At the HISS level, IrY in P6$_3$/mmc, No. 194 (remark: doubtful: it relaxed to a cell whose proportions differ from the given one's by over 8%) shows a density of states within about 0.2 eV of the Fermi level of 0.402 states/eV per atom and a mean Fermi velocity of 4.108 10⁵ m/s.
According to DFT-r2SCAN, Co$_5$Hf in Cmmm, No. 65 has a density of states within about 0.2 eV of the Fermi level of 0.630 states/eV per atom, a spin polarisation near the Fermi level of -56.77 % and a largest spin moment on one atom of 1.775 μB.
At the vdW-DF3-opt1 level, W$_2$Ti in Fd$\bar{3}$m, No. 227 shows a density of states within about 0.2 eV of the Fermi level of 0.492 states/eV per atom.
At the DFT-r2SCAN level, IrCoGe$_2$ in Pmn2$_1$, No. 31 shows a density of states within about 0.2 eV of the Fermi level of 0.700 states/eV per atom.